Calculated properties

crystal  space group  functional  bulk modulus B [GPa]
HfZrP  Pnma  r2SCAN meta-GGA  136
SmPS  Pnma, orthorhombic  r2SCAN meta-GGA  83
BaZn2AlSi  I4mm, tetragonal  r2SCAN meta-GGA  59
Ca2Pd6As3  P-62m, hexagonal  r2SCAN meta-GGA  107
BiFeF6  R-3, rhombohedral  r²SCAN+U  15
SrPdCr2O8  P-3, trigonal  r2SCAN meta-GGA  19
CaPd6Sn4  P-6m2, hexagonal  r2SCAN meta-GGA  118
SrY2PtO5  P4/mbm, tetragonal  r2SCAN meta-GGA  147
Mg5IrAg4  P4/mmm, tetragonal  r2SCAN meta-GGA  81
Y2Pd5Si2  P4/mmm, tetragonal  r2SCAN meta-GGA  140
Y5Ir2In  I4/mcm, tetragonal  r2SCAN meta-GGA  66
Ca3Ga3Si2  Cmcm  r2SCAN meta-GGA  54
SrAg2MnS4  I-42m  r2SCAN meta-GGA  49
Ba2Pt2Ga  C2/c, monoclinic  r2SCAN meta-GGA  61
Ti3Si4  Cmcm, orthorhombic  r2SCAN meta-GGA  142
SrY2PdO5  P4/mbm  r2SCAN meta-GGA  144